{"formula": "Ba2Ca3FeAl8", "sg": "R3m", "xc": "PBE", "max. atomic spin moment ms [μ_B]": 2.360}
{"formula": "TiFe2Sn3Bi", "sg": "Pnma", "xc": "PBE", "max. atomic spin moment ms [μ_B]": 2.030}
{"formula": "Ni5CrO8", "sg": "R-3m", "xc": "r²SCAN", "max. atomic spin moment ms [μ_B]": 2.660}
{"formula": "IrAg3N", "sg": "Pm-3m", "xc": "LDA", "remark": "doubtful", "max. atomic spin moment ms [μ_B]": 0.000}
{"formula": "CdCoF4", "sg": "P4/mmm", "xc": "WC", "max. atomic spin moment ms [μ_B]": 2.650}
{"formula": "RbCoSnF7", "sg": "Cmcm", "xc": "r²SCAN", "max. atomic spin moment ms [μ_B]": 2.760}
{"formula": "Li2WCr3O8", "sg": "Cmc21", "xc": "PBE+U", "max. atomic spin moment ms [μ_B]": 2.930}
{"formula": "NaMnP3O9", "sg": "P-6c2", "xc": "r²SCAN", "max. atomic spin moment ms [μ_B]": 4.610}
{"formula": "Cs2MgCoF6", "sg": "P4/mmm", "xc": "r²SCAN", "max. atomic spin moment ms [μ_B]": 2.740}
{"formula": "YNiGa4", "sg": "Cmcm", "xc": "PBE", "max. atomic spin moment ms [μ_B]": 0.000}
{"formula": "SrMn2Sn2O7", "sg": "Cmcm", "xc": "PBE+U", "max. atomic spin moment ms [μ_B]": 4.560}
{"formula": "HfTi2VO8", "sg": "Pm", "case": "+2.4% uniaxial deformation along [100], cell otherwise fixed", "xc": "PBEsol", "max. atomic spin moment ms [μ_B]": 0.737, "strain-induced change in total energy [meV/atom]": 4.853, "stress along the uniaxial loading direction (positive for tension) [GPa]": 5.904}
{"formula": "V3Fe2PbO8", "sg": "Ama2", "xc": "r²SCAN", "max. atomic spin moment ms [μ_B]": 3.680}
{"formula": "SrMgNi4O8", "sg": "I-4m2", "case": "spins alternating (110) planes", "xc": "PBEsol+U", "max. atomic spin moment ms [μ_B]": 0.875}
{"formula": "layered perovskite K2MnF4", "case": "ε_[110] = +1.5%, uniaxial", "xc": "PBEsol", "max. atomic spin moment ms [μ_B]": 4.378, "strain-induced change in total energy [meV/atom]": 0.393, "stress along the uniaxial loading direction (positive for tension) [GPa]": 0.627, "observed": "unstrained K2MnF4 (K2NiF4 type, I4/mmm): ordered moment = 4.54 μB (single crystal, for Mn, 4.2 K, neutron scattering)"}
{"formula": "FeSe", "sg": "Cmme", "xc": "LAK", "max. atomic spin moment ms [μ_B]": 2.876}
{"formula": "Fe3CoPtNi", "sg": "P3m1", "case": "-2.25% (0001) biaxial strain", "xc": "LDA", "max. atomic spin moment ms [μ_B]": 2.292, "strain-induced change in total energy [meV/atom]": 16.16, "mean in-plane normal stress in the tension-positive convention [GPa]": -10.63}
{"formula": "LaTiFe4Si4", "sg": "C2/m", "case": "-1.5% uniaxial strain along [010]", "xc": "PBE", "remark": "doubtful", "max. atomic spin moment ms [μ_B]": 0.231}
{"formula": "Ge2TiSbTe5", "sg": "P3m1", "case": "ε_[11-20] = -3%, uniaxial", "xc": "rev-vdW-DF2", "max. atomic spin moment ms [μ_B]": 0.763, "strain-induced change in total energy [meV/atom]": 4.822, "stress along the uniaxial loading direction (positive for tension) [GPa]": -1.633}
{"formula": "NaRhVO4", "sg": "Pnma", "xc": "r²SCAN", "max. atomic spin moment ms [μ_B]": 1.250}
{"formula": "MgLaTiO4", "sg": "I4mm", "xc": "r²SCAN", "max. atomic spin moment ms [μ_B]": 0.940}
{"formula": "Pd3Ni4", "sg": "R3m", "case": "spins alternating (11-20) planes", "xc": "PBEsol", "max. atomic spin moment ms [μ_B]": 0.502, "energy with respect to the ferromagnetically initialized state [meV per Ni atom]": 65.38}
{"formula": "Ni3AuGe6", "sg": "R-3m", "xc": "PBE", "max. atomic spin moment ms [μ_B]": 0.000}
{"formula": "NaFeO2", "sg": "C2/m", "case": "biaxially strained by +2% in the (001) plane, cell otherwise fixed", "xc": "PBE+U", "max. atomic spin moment ms [μ_B]": 4.184, "observed": "unstrained NaFeO2 (β, Pna21): ordered moment = 4.2 μB (for Fe, 290 K)"}